[DSH] orthorhombic LiAgSe (Cmme): computed smallest direct gap = 3.690 eV
[HSE] tetragonal LaYV₂O₈ (I4̄), -3% equibiaxial strain in (100): computed smallest direct gap = 4.411 eV
[HSE] monoclinic Mg₂SrWO₆ (C2/m), same cell size and shape as Cd₂SrWO₆: computed smallest direct gap = 3.788 eV
[AM05] cubic Sr₂AlAsO₆ (Fm3̄m), +1% strain applied along the [111] axis: computed smallest direct gap = 1.376 eV
[QSGW] trigonal ZnHfN₂ (P3m1), pressurized to 5 GPa: computed smallest direct gap = 4.051 eV
[HISS+SOC] trigonal CaGeSeO₆ (P312): computed smallest direct gap = 6.626 eV, shear modulus (Hill average) = 74.86 GPa, Young's modulus (Hill average) = 190.2 GPa, elastic constant C11 = 342.0 GPa, elastic constant C12 = 136.2 GPa, elastic constant C13 = 60.68 GPa
[DD-RSH-CAM] tetragonal Rb₂GeF₂Cl₄ (I4/mmm): computed smallest direct gap = 7.183 eV
[r²SCAN] rhombohedral Sr₂AuN (R3m): computed smallest direct gap = 0.881 eV